Calculated properties

Task: estimate the PET-MAD-S 1.6 (machine-learned potential) result for LaRu2P2 (I4/mmm).
Answer: E_f -1.18 eV per atom

Task: estimate the PBE result for the (10-10) surface of LiC6 (P6/mmm) (d_slab = 11.2 Å) (remark: doubtful: it includes the strain energy of another functional's geometry).
Answer: specific surface energy 3.81 J/m²

Q: What does MACE-MPA-0+D3(BJ) (machine-learned potential) give for the (0 0 1) surface of TiO2 (Pnma) (d_slab = 4.5 Å) (remark: doubtful)?
A: The specific surface energy is 0.97 J/m².
Experiment gives TiO2 (rutile, P42/mnm) a mean surface energy of 2.2 J/m² (surface enthalpy).

Task: estimate the PBE0@PBE result for a two-dimensional crystal of Ge2SeTe (P21/m) (2 monolayers) (remark: doubtful: the cells may differ in a second way, such as a distortion that only some of them made, so their differences needn't come from the stated change).
Answer: calculated lowest direct bandgap 1.320 eV